Relaxed structures from a DFT study of an N vacancy near the interface of pseudomorphic Al0.25Ga0.75N on GaN(0001)

They can include metastable forms and reference structures, such as a clean host or a free molecule. Learned potentials proposed many of the starting structures, and made any amorphous part.

A reaction's end (Al20Ga140HN159, charge +2), relaxed in r2SCAN:
320
Lattice="12.7344 0 0 0 11.0283 0 0 0 25.7721" pbc="T T T"
N -0.001 1.84 0.718
N 3.183 1.838 0.674
N 6.366 1.84 0.718
N 9.55 1.838 0.671
N 1.59 4.594 0.718
N 4.776 4.594 0.718
N 7.956 4.594 0.717
N 11.143 4.594 0.717
N -0.001 7.352 0.672
N 3.183 7.354 0.719
N 6.366 7.352 0.672
N 9.55 7.354 0.715
N 1.593 10.109 0.718
N 4.772 10.109 0.718
N 7.959 10.108 0.717
N 11.14 10.108 0.717
Ga 1.596 0.922 1.347
Ga 4.769 0.922 1.347
Ga 7.963 0.922 1.344
Ga 11.136 0.922 1.344
Ga 3.182 3.67 1.347
Ga 9.55 3.67 1.343
Ga 1.585 6.436 1.345
Ga 4.78 6.436 1.345
Ga 7.953 6.437 1.343
Ga 11.146 6.437 1.343
Ga -0.001 9.184 1.344
Ga 6.366 9.184 1.344
Ga 6.366 3.676 1.357
Ga 12.733 3.676 1.357
Ga 3.182 9.191 1.357
Ga 9.55 9.19 1.354
N 1.593 0.921 3.301
N 4.772 0.921 3.301
N 7.959 0.92 3.298
N 11.14 0.92 3.298
N -0.001 3.676 3.307
N 3.182 3.673 3.301
N 6.365 3.676 3.307
N 9.55 3.674 3.297
N 1.589 6.434 3.299
N 4.776 6.434 3.299
N 7.956 6.435 3.297
N 11.143 6.435 3.297
N -0.001 9.189 3.299
N 3.182 9.191 3.308
N 6.365 9.189 3.298
N 9.55 9.19 3.304
Ga -0.001 1.837 3.933
Ga 3.183 1.838 3.939
Ga 6.366 1.837 3.933
Ga 9.55 1.839 3.934
Ga 1.592 4.595 3.934
Ga 4.773 4.595 3.934
Ga 7.959 4.596 3.93
Ga 11.14 4.596 3.93
Ga 3.183 7.351 3.931
Ga 6.367 7.352 3.934
Ga 9.55 7.352 3.93
Ga 12.733 7.352 3.934
Ga 1.589 10.11 3.934
Ga 4.776 10.11 3.934
Ga 7.957 10.11 3.93
Ga 11.142 10.11 3.93
N 0 1.837 5.893
N 3.183 1.838 5.899
N 6.365 1.837 5.893
N 9.55 1.839 5.89
N 1.592 4.595 5.894
N 4.773 4.595 5.894
N 7.959 4.596 5.888
N 11.141 4.596 5.888
N 3.183 7.352 5.889
N 6.367 7.352 5.89
N 9.55 7.352 5.888
N 12.733 7.352 5.89
N 1.59 10.111 5.894
N 4.775 10.111 5.894
N 7.958 10.109 5.888
N 11.141 10.109 5.888
Ga 1.591 0.919 6.523
Ga 4.774 0.919 6.523
Ga 7.959 0.918 6.516
Ga 11.14 0.918 6.516
Ga 3.182 3.676 6.523
Ga 6.368 3.677 6.515
Ga 9.55 3.677 6.516
Ga 12.731 3.677 6.515
Ga 1.59 6.435 6.516
Ga 4.774 6.435 6.516
Ga 7.959 6.433 6.517
Ga 11.14 6.433 6.517
Ga 3.182 9.189 6.516
Ga 6.368 9.19 6.516
Ga 9.55 9.19 6.517
Ga 12.731 9.19 6.516
N 1.592 0.92 8.494
N 4.772 0.92 8.494
N 7.959 0.918 8.477
N 11.14 0.918 8.477
N 3.182 3.675 8.494
N 6.369 3.678 8.48
N 9.55 3.676 8.477
N 12.73 3.678 8.48
N 1.59 6.436 8.477
N 4.775 6.436 8.477
N 7.959 6.433 8.477
N 11.14 6.433 8.477
N 3.182 9.188 8.48
N 6.369 9.19 8.477
N 9.55 9.19 8.48
N 12.73 9.19 8.477
Ga 3.183 1.838 9.111
Ga 6.375 1.84 9.096
Ga 9.55 1.839 9.101
Ga 12.725 1.84 9.096
Ga 1.584 4.601 9.096
Ga 4.781 4.601 9.096
Ga 7.962 4.598 9.103
Ga 11.137 4.598 9.103
Ga 3.183 7.349 9.103
Ga 6.37 7.352 9.101
Ga 9.55 7.352 9.104
Ga 12.73 7.352 9.101
Ga 1.587 10.102 9.096
Ga 4.778 10.102 9.096
Ga 7.959 10.109 9.104
Ga 11.14 10.109 9.104
N 3.183 1.838 11.123
N 6.378 1.84 11.065
N 9.55 1.84 11.063
N 12.722 1.84 11.066
N 1.583 4.604 11.065
N 4.782 4.604 11.066
N 7.962 4.597 11.068
N 11.137 4.597 11.068
N 3.183 7.348 11.07
N 6.37 7.352 11.063
N 9.55 7.35 11.068
N 12.73 7.352 11.063
N 1.585 10.098 11.066
N 4.78 10.098 11.066
N 7.957 10.111 11.069
N 11.143 10.111 11.069
Ga 1.554 0.898 11.65
Ga 4.811 0.898 11.65
Ga 7.969 0.918 11.695
Ga 11.13 0.917 11.695
Ga 3.183 3.718 11.65
Ga 6.374 3.681 11.682
Ga 9.55 3.676 11.697
Ga 12.725 3.681 11.682
Ga 1.584 6.443 11.695
Ga 4.781 6.443 11.695
Ga 7.96 6.434 11.697
Ga 11.139 6.434 11.697
Ga 3.182 9.184 11.682
Ga 6.376 9.182 11.695
Ga 9.55 9.188 11.686
Ga 12.723 9.182 11.695
N 6.366 3.676 13.641
N 12.733 3.676 13.641
N 3.182 9.19 13.642
N 9.549 9.191 13.641
N 1.605 0.928 13.664
N 4.76 0.928 13.664
N 7.988 0.937 13.666
N 11.111 0.937 13.666
N 9.549 3.641 13.664
N 3.182 3.66 13.664
N 1.56 6.451 13.666
N 4.805 6.451 13.666
N 7.927 6.451 13.665
N 11.172 6.451 13.665
N 6.366 9.155 13.666
N 12.733 9.155 13.666
Al 3.183 1.838 13.857
Ga 6.381 1.847 14.264
Al 9.55 1.842 14.259
Ga 12.718 1.846 14.264
Ga 1.576 4.603 14.264
Ga 4.789 4.604 14.264
Ga 7.964 4.6 14.275
Ga 11.135 4.599 14.275
Ga 3.183 7.349 14.273
Al 6.371 7.351 14.259
Ga 9.55 7.353 14.276
Al 12.728 7.351 14.259
Ga 1.589 10.093 14.264
Ga 4.776 10.093 14.264
Ga 7.962 10.108 14.274
Ga 11.137 10.108 14.274
N 9.549 1.845 16.158
N 0.009 1.879 16.229
N 6.356 1.879 16.229
N 1.562 4.566 16.229
N 4.803 4.567 16.23
N 7.923 4.575 16.235
N 11.177 4.575 16.235
N 0 7.349 16.158
N 6.365 7.35 16.158
N 3.183 7.391 16.236
N 9.55 7.387 16.235
N 1.63 10.098 16.23
N 4.735 10.098 16.23
N 7.987 10.094 16.236
N 11.112 10.093 16.236
H 3.188 1.846 16.323
Ga 7.988 0.917 16.85
Ga 11.111 0.916 16.85
Ga 9.55 3.676 16.849
Ga 7.958 6.434 16.848
Ga 11.141 6.434 16.848
Al 9.549 9.185 16.842
Ga 1.438 0.832 16.916
Ga 4.923 0.835 16.914
Al 6.375 3.682 16.851
Al 12.724 3.682 16.852
Ga 3.183 3.842 16.913
Ga 1.577 6.459 16.851
Ga 4.788 6.46 16.851
Al 3.182 9.185 16.852
Ga 6.387 9.166 16.85
Ga 12.711 9.165 16.85
N -0.001 3.676 18.732
N 6.365 3.676 18.732
N 3.182 9.188 18.732
N 9.549 9.193 18.729
N 1.626 0.939 18.801
N 4.739 0.939 18.801
N 7.988 0.94 18.797
N 11.111 0.94 18.797
N 3.182 3.635 18.801
N 9.55 3.639 18.799
N 1.558 6.448 18.798
N 4.807 6.449 18.798
N 7.924 6.453 18.798
N 11.175 6.453 18.798
N 0.002 9.153 18.797
N 6.363 9.153 18.797
Al 3.183 1.838 19.422
Al 9.55 1.842 19.416
Ga 6.384 1.858 19.435
Ga 12.715 1.858 19.435
Ga 1.565 4.598 19.435
Ga 4.8 4.598 19.435
Ga 7.958 4.597 19.419
Ga 11.141 4.597 19.419
Ga 3.183 7.353 19.424
Al 6.37 7.351 19.416
Ga 9.55 7.361 19.417
Al 12.729 7.351 19.416
Ga 1.598 10.084 19.436
Ga 4.767 10.085 19.435
Ga 7.967 10.105 19.42
Ga 11.132 10.104 19.42
N 3.183 1.838 21.292
N 9.55 1.838 21.296
N 0.001 7.353 21.296
N 6.365 7.353 21.296
N 0 1.876 21.37
N 6.365 1.876 21.37
N 1.559 4.575 21.37
N 4.806 4.575 21.37
N 7.924 4.576 21.366
N 11.175 4.576 21.366
N 3.183 7.39 21.367
N 9.55 7.39 21.365
N 1.624 10.091 21.37
N 4.741 10.091 21.37
N 7.99 10.091 21.365
N 11.109 10.091 21.365
Ga 1.597 0.923 21.99
Ga 4.768 0.923 21.99
Ga 7.968 0.921 21.986
Ga 11.131 0.921 21.986
Ga 3.182 3.668 21.99
Al 6.369 3.678 21.988
Ga 9.55 3.668 21.984
Al 12.73 3.678 21.988
Ga 1.583 6.44 21.988
Ga 4.782 6.44 21.988
Ga 7.952 6.438 21.983
Ga 11.147 6.438 21.983
Al 3.182 9.188 21.989
Ga 6.37 9.181 21.987
Al 9.55 9.189 21.981
Ga 12.729 9.181 21.987
N 1.626 0.94 23.932
N 4.739 0.939 23.932
N 7.992 0.94 23.931
N 11.107 0.939 23.931
N 3.182 3.635 23.933
N 9.55 3.636 23.93
N -0.001 3.676 23.87
N 6.365 3.676 23.87
N 1.556 6.453 23.933
N 4.809 6.453 23.933
N 7.923 6.453 23.93
N 11.177 6.454 23.93
N -0.001 9.15 23.932
N 3.182 9.19 23.871
N 6.365 9.15 23.932
N 9.549 9.191 23.867
Ga 6.367 1.843 24.544
Ga 12.733 1.843 24.545
Ga 1.586 4.593 24.545
Ga 4.779 4.593 24.545
Ga 7.954 4.594 24.543
Ga 11.145 4.594 24.543
Ga 3.183 7.357 24.546
Ga 9.55 7.357 24.541
Ga 1.594 10.107 24.545
Ga 4.771 10.107 24.545
Ga 7.963 10.107 24.543
Ga 11.136 10.107 24.543
Al 3.183 1.838 24.554
Al 9.55 1.839 24.55
Al 6.367 7.352 24.551
Al 12.733 7.352 24.551

A reaction's end (Al20Ga140HN159, charge +2), relaxed in r2SCAN:
320
Lattice="12.7344 0 0 0 11.0283 0 0 0 25.7721" pbc="T T T"
N 3.18 1.839 0.675
N 6.364 1.841 0.72
N 9.547 1.838 0.672
N 12.731 1.841 0.718
N 1.587 4.595 0.72
N 4.774 4.595 0.72
N 7.954 4.595 0.717
N 11.141 4.595 0.717
N 3.18 7.355 0.72
N 6.364 7.353 0.674
N 9.548 7.355 0.717
N 12.731 7.353 0.672
N 1.59 10.109 0.719
N 4.77 10.109 0.719
N 7.957 10.11 0.717
N 11.137 10.109 0.716
Ga 1.593 0.923 1.346
Ga 4.767 0.923 1.347
Ga 7.961 0.923 1.346
Ga 11.134 0.923 1.345
Ga 3.18 3.671 1.346
Ga 9.548 3.671 1.344
Ga 1.583 6.437 1.345
Ga 4.777 6.437 1.346
Ga 7.951 6.437 1.344
Ga 11.145 6.437 1.344
Ga 6.364 9.185 1.345
Ga 12.73 9.185 1.344
Ga 6.364 3.677 1.358
Ga 12.731 3.677 1.357
Ga 3.18 9.191 1.357
Ga 9.548 9.191 1.355
N 1.592 0.92 3.3
N 4.771 0.92 3.301
N 7.959 0.92 3.299
N 11.139 0.92 3.298
N 3.182 3.673 3.3
N 6.365 3.675 3.307
N 9.549 3.674 3.298
N 12.733 3.676 3.306
N 1.588 6.434 3.299
N 4.775 6.433 3.299
N 7.955 6.434 3.297
N 11.143 6.434 3.297
N 3.182 9.19 3.307
N 6.365 9.188 3.299
N 9.549 9.19 3.305
N 12.732 9.188 3.298
Ga 3.182 1.837 3.937
Ga 6.366 1.836 3.933
Ga 9.549 1.838 3.935
Ga 12.733 1.837 3.932
Ga 1.591 4.595 3.932
Ga 4.773 4.595 3.933
Ga 7.959 4.595 3.931
Ga 11.14 4.596 3.931
Ga 3.182 7.35 3.931
Ga 6.366 7.351 3.934
Ga 9.549 7.351 3.931
Ga 12.732 7.352 3.935
Ga 1.589 10.109 3.932
Ga 4.774 10.109 3.933
Ga 7.957 10.109 3.932
Ga 11.142 10.109 3.931
N 0.001 1.836 5.891
N 3.184 1.836 5.896
N 6.367 1.836 5.893
N 9.551 1.836 5.891
N 1.592 4.593 5.891
N 4.775 4.593 5.892
N 7.96 4.594 5.889
N 11.142 4.594 5.889
N 3.183 7.35 5.889
N 6.367 7.35 5.89
N 9.551 7.35 5.888
N 0 7.35 5.891
N 1.591 10.108 5.891
N 4.775 10.108 5.892
N 7.959 10.107 5.89
N 11.143 10.107 5.888
Ga 1.591 0.917 6.518
Ga 4.776 0.917 6.519
Ga 7.96 0.916 6.517
Ga 11.143 0.916 6.516
Ga -0.001 3.675 6.516
Ga 3.183 3.675 6.519
Ga 6.368 3.675 6.516
Ga 9.552 3.675 6.516
Ga 1.591 6.432 6.517
Ga 4.775 6.432 6.516
Ga 7.96 6.432 6.516
Ga 11.142 6.431 6.517
Ga 3.182 9.187 6.515
Ga 6.368 9.188 6.515
Ga 9.552 9.187 6.516
Ga 12.733 9.188 6.517
N 1.593 0.915 8.485
N 4.777 0.916 8.488
N 7.963 0.915 8.481
N 11.145 0.915 8.477
N 0.001 3.674 8.481
N 3.184 3.673 8.485
N 6.37 3.674 8.483
N 9.553 3.674 8.477
N 1.592 6.431 8.479
N 4.776 6.432 8.478
N 7.961 6.431 8.477
N 11.144 6.43 8.478
N 0 9.187 8.478
N 3.183 9.185 8.479
N 6.37 9.186 8.476
N 9.554 9.186 8.479
Ga 3.183 1.836 9.098
Ga 6.374 1.835 9.096
Ga 9.557 1.837 9.096
Ga 12.732 1.836 9.099
Ga 1.59 4.596 9.1
Ga 4.778 4.596 9.097
Ga 7.966 4.596 9.1
Ga 11.143 4.595 9.104
Ga 0 7.349 9.102
Ga 3.184 7.346 9.103
Ga 6.37 7.348 9.1
Ga 9.553 7.347 9.104
Ga 1.59 10.102 9.098
Ga 4.778 10.099 9.094
Ga 7.961 10.102 9.098
Ga 11.145 10.106 9.104
N -0.001 1.834 11.068
N 3.184 1.835 11.085
N 6.378 1.833 11.075
N 9.561 1.838 11.06
N 1.594 4.595 11.07
N 4.778 4.598 11.068
N 7.968 4.596 11.066
N 11.144 4.593 11.069
N 0.001 7.348 11.065
N 3.185 7.343 11.07
N 6.371 7.347 11.064
N 9.554 7.344 11.069
N 1.59 10.101 11.068
N 4.779 10.095 11.063
N 7.961 10.1 11.065
N 11.148 10.108 11.07
Ga 4.786 0.899 11.644
Ga 1.577 0.904 11.665
Ga 7.983 0.906 11.665
Ga 11.144 0.914 11.695
Ga -0.001 3.675 11.685
Ga 3.186 3.69 11.667
Ga 6.377 3.685 11.667
Ga 9.556 3.674 11.694
Ga 1.589 6.434 11.697
Ga 4.78 6.438 11.693
Ga 7.963 6.433 11.697
Ga 11.146 6.43 11.697
Ga 3.182 9.18 11.682
Ga 6.372 9.179 11.691
Ga 9.557 9.181 11.683
Ga 12.732 9.18 11.697
N 0.006 3.672 13.642
N 6.375 3.672 13.634
N 3.183 9.184 13.64
N 9.556 9.184 13.64
N 1.62 0.924 13.668
N 4.759 0.922 13.654
N 8.02 0.917 13.651
N 11.122 0.935 13.668
N 3.193 3.641 13.676
N 9.554 3.639 13.666
N 1.563 6.443 13.668
N 4.809 6.448 13.667
N 7.929 6.449 13.667
N 11.177 6.447 13.666
N 0.002 9.15 13.667
N 6.365 9.153 13.666
Al 3.185 1.826 14.029
Ga 6.416 1.813 14.128
Al 9.567 1.842 14.251
Ga 12.733 1.842 14.273
Ga 1.585 4.595 14.274
Ga 4.79 4.607 14.264
Ga 7.97 4.599 14.274
Ga 11.147 4.596 14.276
Al 0 7.347 14.264
Ga 3.181 7.344 14.274
Al 6.371 7.349 14.264
Ga 9.556 7.346 14.274
Ga 1.591 10.09 14.275
Ga 4.772 10.086 14.271
Ga 7.966 10.089 14.259
Ga 11.145 10.104 14.274
H 5.377 2.486 15.795
N 0.028 1.873 16.235
N 9.541 1.851 16.155
N 6.178 1.96 16.184
N 1.574 4.555 16.236
N 4.807 4.563 16.24
N 7.94 4.594 16.239
N 11.182 4.575 16.236
N 0.004 7.35 16.163
N 3.176 7.38 16.234
N 6.359 7.359 16.164
N 9.553 7.394 16.234
N 1.625 10.099 16.235
N 4.716 10.089 16.233
N 7.972 10.099 16.227
N 11.108 10.096 16.235
Ga 11.153 0.917 16.85
Ga 11.149 6.438 16.849
Al 3.164 9.17 16.848
Al 9.556 9.184 16.841
Ga 1.594 0.907 16.872
Ga 4.604 0.861 16.907
Ga 8.071 0.863 16.874
Al 0.001 3.676 16.85
Ga 3.18 3.712 16.893
Ga 9.562 3.689 16.856
Al 6.405 3.781 16.914
Ga 1.581 6.438 16.854
Ga 4.772 6.457 16.855
Ga 7.961 6.461 16.853
Ga 6.353 9.185 16.858
Ga 12.723 9.18 16.852
N 12.73 3.679 18.733
N 3.175 9.188 18.732
N 9.539 9.202 18.726
N 1.62 0.942 18.806
N 4.718 0.937 18.82
N 11.099 0.945 18.794
N 7.967 0.955 18.778
N 3.181 3.636 18.814
N 9.547 3.647 18.802
N 6.369 3.692 18.761
N 1.553 6.45 18.801
N 4.802 6.453 18.801
N 7.922 6.461 18.802
N 11.17 6.458 18.799
N 6.355 9.158 18.801
N 12.728 9.157 18.799
Al 3.165 1.842 19.443
Ga 6.35 1.858 19.424
Al 9.548 1.854 19.417
Ga 12.719 1.854 19.425
Ga 1.567 4.599 19.431
Ga 4.779 4.607 19.443
Ga 7.966 4.61 19.44
Ga 11.146 4.601 19.422
Ga 3.174 7.357 19.426
Al 6.363 7.355 19.42
Ga 9.549 7.368 19.42
Al 12.727 7.355 19.416
Ga 1.59 10.098 19.426
Ga 4.755 10.089 19.438
Ga 7.953 10.102 19.424
Ga 11.129 10.11 19.419
N 3.175 1.843 21.311
N 9.54 1.84 21.293
N 6.361 7.356 21.299
N 12.73 7.355 21.297
N 6.358 1.878 21.362
N 12.727 1.878 21.367
N 1.554 4.578 21.371
N 4.801 4.58 21.377
N 7.923 4.582 21.377
N 11.171 4.579 21.368
N 3.178 7.393 21.37
N 9.545 7.396 21.366
N 1.618 10.094 21.369
N 4.735 10.092 21.374
N 7.984 10.098 21.363
N 11.103 10.095 21.364
Ga 1.588 0.924 21.992
Ga 4.761 0.925 21.992
Ga 7.959 0.927 21.988
Ga 11.127 0.925 21.984
Ga 3.175 3.673 21.997
Al 6.363 3.68 21.988
Ga 9.548 3.671 21.989
Al 12.727 3.679 21.987
Ga 1.578 6.441 21.988
Ga 4.777 6.445 21.992
Ga 7.948 6.445 21.989
Ga 11.144 6.442 21.984
Al 3.175 9.191 21.99
Ga 6.362 9.184 21.989
Al 9.546 9.195 21.982
Ga 12.726 9.184 21.985
N 1.62 0.941 23.935
N 4.736 0.941 23.935
N 7.988 0.942 23.931
N 11.102 0.942 23.93
N 3.178 3.638 23.938
N 9.547 3.637 23.933
N 6.362 3.677 23.87
N 12.73 3.678 23.87
N 1.552 6.455 23.933
N 4.806 6.456 23.936
N 7.92 6.456 23.934
N 11.172 6.456 23.931
N 3.178 9.192 23.872
N 6.362 9.153 23.933
N 9.545 9.194 23.867
N 12.729 9.152 23.931
Ga 6.362 1.845 24.547
Ga 12.728 1.845 24.545
Ga 1.582 4.595 24.547
Ga 4.776 4.595 24.547
Ga 7.951 4.595 24.544
Ga 11.142 4.595 24.544
Ga 3.178 7.359 24.546
Ga 9.547 7.36 24.543
Ga 1.59 10.108 24.546
Ga 4.766 10.108 24.546
Ga 7.959 10.109 24.544
Ga 11.133 10.109 24.542
Al 3.178 1.84 24.554
Al 9.546 1.84 24.552
Al 6.363 7.354 24.553
Al 12.729 7.354 24.551

A reaction's end (Al20Ga140HN159, charge +2), relaxed in HSE06:
320
Lattice="12.7344 0 0 0 11.0283 0 0 0 25.7721" pbc="T T T"
N -0.001 1.84 0.718
N 3.183 1.838 0.675
N 6.365 1.84 0.718
N 9.55 1.838 0.672
N 1.589 4.594 0.718
N 4.776 4.594 0.718
N 7.956 4.594 0.716
N 11.144 4.594 0.716
N -0.001 7.353 0.672
N 3.183 7.355 0.719
N 6.366 7.353 0.672
N 9.55 7.354 0.714
N 1.593 10.109 0.718
N 4.772 10.109 0.718
N 7.96 10.108 0.716
N 11.14 10.108 0.716
Ga 1.596 0.922 1.345
Ga 4.769 0.922 1.345
Ga 7.963 0.922 1.342
Ga 11.136 0.922 1.342
Ga 3.182 3.67 1.345
Ga 9.55 3.671 1.341
Ga 1.585 6.436 1.343
Ga 4.779 6.436 1.343
Ga 7.953 6.436 1.34
Ga 11.146 6.436 1.34
Ga -0.001 9.185 1.342
Ga 6.366 9.185 1.342
Ga 6.366 3.676 1.356
Ga 12.733 3.676 1.356
Ga 3.182 9.191 1.357
Ga 9.55 9.19 1.353
N 1.593 0.921 3.301
N 4.771 0.921 3.301
N 7.959 0.92 3.298
N 11.14 0.92 3.298
N -0.001 3.676 3.307
N 3.182 3.673 3.301
N 6.365 3.676 3.307
N 9.55 3.674 3.296
N 1.589 6.433 3.299
N 4.776 6.433 3.299
N 7.956 6.435 3.296
N 11.143 6.435 3.296
N -0.001 9.189 3.298
N 3.182 9.191 3.308
N 6.365 9.189 3.298
N 9.55 9.19 3.303
Ga -0.001 1.837 3.932
Ga 3.182 1.838 3.938
Ga 6.366 1.837 3.932
Ga 9.55 1.839 3.932
Ga 1.592 4.595 3.933
Ga 4.773 4.595 3.933
Ga 7.959 4.596 3.928
Ga 11.14 4.596 3.928
Ga 3.182 7.351 3.929
Ga 6.367 7.352 3.932
Ga 9.55 7.351 3.929
Ga 12.732 7.352 3.932
Ga 1.589 10.111 3.933
Ga 4.776 10.111 3.933
Ga 7.957 10.11 3.929
Ga 11.142 10.11 3.929
N 0 1.837 5.894
N 3.183 1.838 5.9
N 6.365 1.837 5.894
N 9.55 1.839 5.889
N 1.593 4.595 5.895
N 4.772 4.595 5.895
N 7.959 4.596 5.888
N 11.14 4.596 5.888
N 3.183 7.352 5.888
N 6.367 7.352 5.89
N 9.55 7.352 5.888
N 12.733 7.352 5.89
N 1.59 10.112 5.895
N 4.775 10.112 5.895
N 7.959 10.109 5.888
N 11.141 10.109 5.888
Ga 1.591 0.92 6.524
Ga 4.774 0.92 6.524
Ga 7.96 0.918 6.514
Ga 11.139 0.918 6.514
Ga 3.182 3.676 6.524
Ga 6.369 3.678 6.513
Ga 9.55 3.677 6.515
Ga 12.731 3.677 6.513
Ga 1.59 6.435 6.514
Ga 4.775 6.435 6.514
Ga 7.959 6.433 6.515
Ga 11.14 6.433 6.515
Ga 3.182 9.189 6.514
Ga 6.369 9.19 6.514
Ga 9.55 9.189 6.516
Ga 12.73 9.19 6.514
N 1.593 0.921 8.499
N 4.771 0.921 8.499
N 7.96 0.917 8.476
N 11.139 0.917 8.476
N 3.182 3.673 8.499
N 6.369 3.678 8.479
N 9.55 3.676 8.477
N 12.73 3.678 8.479
N 1.59 6.436 8.477
N 4.775 6.436 8.477
N 7.959 6.433 8.477
N 11.14 6.433 8.477
N 3.182 9.187 8.48
N 6.369 9.19 8.476
N 9.549 9.19 8.48
N 12.73 9.19 8.477
Ga 3.182 1.838 9.116
Ga 6.377 1.841 9.094
Ga 9.55 1.839 9.1
Ga 12.722 1.841 9.094
Ga 1.582 4.602 9.094
Ga 4.783 4.602 9.094
Ga 7.963 4.598 9.103
Ga 11.136 4.598 9.103
Ga 3.182 7.349 9.102
Ga 6.37 7.352 9.1
Ga 9.55 7.352 9.104
Ga 12.729 7.352 9.1
Ga 1.587 10.099 9.094
Ga 4.778 10.099 9.094
Ga 7.959 10.109 9.103
Ga 11.14 10.109 9.103
N 3.183 1.838 11.148
N 6.381 1.841 11.063
N 9.55 1.841 11.063
N 12.718 1.841 11.063
N 1.581 4.607 11.063
N 4.785 4.607 11.063
N 7.962 4.598 11.069
N 11.137 4.598 11.069
N 3.183 7.347 11.071
N 6.371 7.351 11.064
N 9.55 7.35 11.069
N 12.729 7.351 11.064
N 1.585 10.094 11.064
N 4.78 10.094 11.064
N 7.957 10.112 11.07
N 11.143 10.112 11.07
Ga 1.542 0.892 11.644
Ga 4.822 0.892 11.644
Ga 3.182 3.731 11.643
Ga 7.971 0.918 11.696
Ga 11.128 0.918 11.696
Ga 6.375 3.681 11.682
Ga 9.55 3.676 11.697
Ga 12.724 3.681 11.682
Ga 1.582 6.445 11.695
Ga 4.782 6.445 11.695
Ga 7.96 6.434 11.698
Ga 11.139 6.434 11.698
Ga 3.182 9.184 11.682
Ga 6.377 9.18 11.696
Ga 9.55 9.188 11.687
Ga 12.722 9.18 11.696
N -0.001 3.676 13.642
N 6.365 3.676 13.642
N 3.182 9.191 13.642
N 9.549 9.191 13.643
N 1.601 0.925 13.656
N 4.763 0.925 13.656
N 7.987 0.937 13.668
N 11.112 0.937 13.668
N 9.549 3.642 13.666
N 3.182 3.664 13.656
N 1.561 6.45 13.668
N 4.804 6.45 13.668
N 7.928 6.45 13.666
N 11.171 6.45 13.666
N -0.001 9.156 13.668
N 6.365 9.156 13.668
Al 3.183 1.838 13.771
Ga 6.38 1.848 14.266
Al 9.55 1.842 14.26
Ga 12.72 1.847 14.265
Ga 1.576 4.601 14.266
Ga 4.789 4.601 14.266
Ga 7.962 4.598 14.277
Ga 11.137 4.598 14.277
Ga 3.182 7.35 14.275
Al 6.371 7.351 14.26
Ga 9.55 7.354 14.278
Al 12.728 7.351 14.26
Ga 1.59 10.094 14.266
Ga 4.774 10.094 14.266
Ga 7.963 10.107 14.276
Ga 11.136 10.107 14.276
N 9.549 1.844 16.16
N 0.012 1.877 16.231
N 6.352 1.877 16.231
N 1.565 4.564 16.231
N 4.8 4.565 16.232
N 7.923 4.575 16.237
N 11.177 4.575 16.237
N 0 7.349 16.16
N 6.365 7.35 16.16
N 3.183 7.39 16.238
N 9.55 7.386 16.237
N 1.63 10.101 16.232
N 4.734 10.102 16.232
N 7.986 10.095 16.238
N 11.113 10.094 16.238
H 3.186 1.844 16.373
Ga 7.988 0.918 16.85
Ga 11.111 0.918 16.85
Ga 9.55 3.675 16.849
Ga 7.957 6.435 16.848
Ga 11.142 6.435 16.848
Al 9.549 9.186 16.842
Ga 12.713 9.164 16.85
Ga 1.443 0.835 16.921
Ga 4.918 0.837 16.919
Al 6.374 3.681 16.852
Al 12.725 3.681 16.852
Ga 3.183 3.838 16.919
Ga 1.576 6.459 16.851
Ga 4.789 6.459 16.851
Al 3.182 9.186 16.853
Ga 6.386 9.165 16.85
N 0 3.676 18.734
N 6.365 3.676 18.734
N 3.182 9.189 18.734
N 9.549 9.193 18.73
N 1.625 0.938 18.806
N 4.74 0.938 18.806
N 7.987 0.94 18.798
N 11.112 0.94 18.798
N 3.182 3.636 18.806
N 9.55 3.639 18.799
N 1.559 6.448 18.799
N 4.806 6.448 18.799
N 7.925 6.453 18.799
N 11.174 6.453 18.799
N 0.002 9.154 18.798
N 6.362 9.155 18.798
Al 3.183 1.838 19.425
Al 9.55 1.842 19.416
Ga 6.384 1.859 19.436
Ga 12.715 1.859 19.436
Ga 1.564 4.598 19.437
Ga 4.801 4.598 19.437
Ga 7.957 4.596 19.419
Ga 11.142 4.596 19.419
Ga 3.183 7.354 19.423
Al 6.37 7.351 19.416
Ga 9.55 7.362 19.416
Al 12.729 7.351 19.416
Ga 1.599 10.084 19.437
Ga 4.766 10.084 19.437
Ga 7.967 10.104 19.419
Ga 11.132 10.104 19.419
N 3.183 1.838 21.295
N 9.55 1.838 21.297
N 0.001 7.353 21.297
N 6.365 7.353 21.297
N 0 1.875 21.372
N 6.365 1.875 21.372
N 1.559 4.576 21.372
N 4.806 4.576 21.372
N 7.925 4.576 21.366
N 11.174 4.576 21.366
N 3.183 7.39 21.367
N 9.55 7.39 21.365
N 1.624 10.092 21.372
N 4.741 10.091 21.372
N 7.989 10.091 21.365
N 11.11 10.091 21.365
Ga 1.598 0.924 21.99
Ga 4.767 0.924 21.99
Ga 7.969 0.922 21.986
Ga 11.13 0.922 21.986
Ga 3.182 3.667 21.99
Al 6.369 3.678 21.989
Ga 9.55 3.667 21.983
Al 12.73 3.678 21.989
Ga 1.582 6.441 21.988
Ga 4.783 6.441 21.988
Ga 7.951 6.438 21.982
Ga 11.148 6.438 21.982
Al 3.182 9.188 21.99
Ga 6.37 9.18 21.986
Al 9.55 9.189 21.98
Ga 12.729 9.18 21.986
N 1.625 0.939 23.933
N 4.739 0.939 23.933
N 7.992 0.939 23.931
N 11.107 0.939 23.931
N 3.182 3.636 23.933
N 9.55 3.637 23.93
N -0.001 3.676 23.871
N 6.366 3.676 23.871
N 1.557 6.453 23.933
N 4.808 6.453 23.933
N 7.923 6.453 23.929
N 11.176 6.453 23.93
N -0.001 9.151 23.932
N 3.182 9.19 23.872
N 6.366 9.151 23.932
N 9.549 9.191 23.867
Ga 6.367 1.844 24.544
Al 9.55 1.839 24.55
Ga 12.732 1.844 24.544
Ga 1.585 4.593 24.544
Ga 4.779 4.593 24.544
Ga 7.954 4.593 24.541
Ga 11.145 4.593 24.541
Ga 3.183 7.357 24.545
Al 6.367 7.352 24.55
Ga 9.55 7.358 24.539
Ga 1.595 10.106 24.544
Ga 4.77 10.106 24.544
Ga 7.963 10.106 24.541
Ga 11.136 10.106 24.541
Al 3.183 1.838 24.554
Al 12.732 7.352 24.55
